AgZrZn2 (Amm2, no. 38); DFT-r2SCAN; volume per atom: 17 A^3/atom